Calculated properties

According to DFT-r2SCAN, Cu8 Ni2 Zn1 (C2/m, #12) has a mean Bader charge (Ni) of -0.12 e, a mean Bader charge (Cu) of 0.00 e and a mean Bader charge (Zn) of 0.27 e.
According to DFT-r2SCAN, Am2 Nb1 O6 Yb1 (P2<sub>1</sub>/c, #14) has a mean Bader charge (Yb) of 1.88 e, a mean Bader charge (Am) of 1.75 e, a mean Bader charge (Nb) of 2.75 e and a mean Bader charge (O) of -1.35 e.
At the DFT-r2SCAN level, Au2 Ba8 Rh1 Sn1 (P2/m, #10) shows a mean Bader charge (Ba) of 0.94 e, a mean Bader charge (Rh) of -1.98 e, a mean Bader charge (Au) of -1.72 e and a mean Bader charge (Sn) of -2.13 e.
At the r2SCAN+rVV10 level, Ag1 Sc5 Se8 (F-43m, #216) shows a mean Bader charge (Ag) of 0.37 e, a mean Bader charge (Sc) of 1.81 e and a mean Bader charge (Se) of -1.18 e.
At the r2SCAN+rVV10 level, C<sub>26</sub>H<sub>24</sub>CoF<sub>2</sub>N<sub>8</sub>O<sub>10</sub> (P-1, #2) shows a mean Bader charge (Co) of 1.45 e, a mean Bader charge (C) of 0.64 e, a mean Bader charge (O) of -1.26 e, a mean Bader charge (N) of -1.32 e, a mean Bader charge (H) of 0.27 e and a mean Bader charge (F) of -0.68 e.
At the DFT-r2SCAN level, B3 Cr1 Ta1 (Cmcm, #63) shows a mean Bader charge (Ta) of 1.57 e, a mean Bader charge (Cr) of 0.90 e and a mean Bader charge (B) of -0.82 e.
At the DFT-r2SCAN level, Ac3 N5 S2 Ta2 (I4/mmm, #139) shows a mean Bader charge (Ac) of 2.09 e, a mean Bader charge (Ta) of 2.57 e, a mean Bader charge (N) of -1.73 e and a mean Bader charge (S) of -1.37 e.
At the r2SCAN+U level, Ca1 F4 Ni1 (C2/c, #15) shows a mean Bader charge (Ca) of 1.70 e, a mean Bader charge (Ni) of 1.50 e and a mean Bader charge (F) of -0.80 e.
At the DFT-r2SCAN level, Ag2 Ge1 S2 Se2 Sr1 (C2, #5) shows a mean Bader charge (Ag) of 0.34 e, a mean Bader charge (Sr) of 1.59 e, a mean Bader charge (Ge) of 1.23 e, a mean Bader charge (Se) of -0.80 e and a mean Bader charge (S) of -0.95 e.
At the r2SCAN+rVV10 level, Br6 Cs1 Hf1 Tl1 (P-31c, #163) shows a mean Bader charge (Cs) of 0.87 e, a mean Bader charge (Tl) of 0.73 e, a mean Bader charge (Hf) of 2.34 e and a mean Bader charge (Br) of -0.65 e.
According to r2SCAN+rVV10, HgCdS2 (I-42d) has a mean Bader charge (Hg) of 0.59 e, a mean Bader charge (Cd) of 0.93 e and a mean Bader charge (S) of -0.76 e.
According to DFT-r2SCAN, La1 Mg4 Sn2 (P4<sub>2</sub>/mnm, #136) has a mean Bader charge (La) of 1.41 e and a mean Bader charge (Sn) of -2.89 e.